Simulation summary

Task: estimate the LDA result for Co₂Mn [P3̄m1, No. 164] (at 2.5 GPa).
Answer: electronic DOS in a window of about ±0.2 eV centered on the Fermi energy 1.478 states/eV per atom and Fermi-surface average of v_F 2.983 10⁵ m/s

Task: estimate the PET-OMat-S (machine-learned potential) result for TaMoN2 [P4/mmm].
Answer: bulk modulus B_0 326 GPa

Task: estimate the LDA result for HfTaTe₆V [P3m1, No. 156] (remark: doubtful: it includes the strain energy of another functional's geometry).
Answer: ΔH_f -0.47 eV/atom

Task: estimate the PBE result for 2H-Si₀.₅Ge₀.₅ (+0.8% biaxial strain in the (10-10) plane).
Answer: volume per atom 22.4 Å³/atom

Task: estimate the r2SCAN result for ordered MgS₀.₄Se₀.₆ [I4̄m2, No. 119] (remark: doubtful: it includes the strain energy of another functional's geometry).
Answer: ΔH_f -1.53 eV/atom

Q: What does PBEsol give for Ag₂Bi [P6/mmm, No. 191]?
A: The lowest ω_opt(Γ) (< 0 if imaginary) is 25.79 cm-1.

Task: estimate the RPBE result for CSSiZn [P3m1, No. 156] (on the lattice of CdSiCS).
Answer: CBM effective mass 0.14 m_0

Task: estimate the PBEsol result for kyawthuite (bismuth antimonate) (+1% biaxial strain in the (001) plane).
Answer: lowest ω_opt(Γ) (< 0 if imaginary) 50.98 cm-1, orientationally averaged electronic relative permittivity ε_r,∞ 5.614 and zero-frequency electronic refractive index (directional average) 2.369

Task: estimate the PBE result for Mg₄O₆Pd [R3̄c, No. 167].
Answer: lowest ω_opt(Γ) (< 0 if imaginary) -105.4 cm-1, orientationally averaged electronic relative permittivity ε_r,∞ 5.410 and zero-frequency electronic refractive index (directional average) 2.326

Q: What does GFN1-xTB (tight binding) give for AlB3N4 [Imm2] (at 3 GPa)?
A: The volume per atom is 9.9 Å³/atom.

Task: estimate the PBEsol result for ZnSiN2 [R3m].
Answer: direction-averaged hole mass m_h (harmonic mean) 0.578 m_0

Q: What does PBEsol give for rock-salt tin(II) telluride (+2% biaxial strain in the (001) plane, other dimensions held)?
A: The lowest ω_opt(Γ) (< 0 if imaginary) is -31.87 cm-1.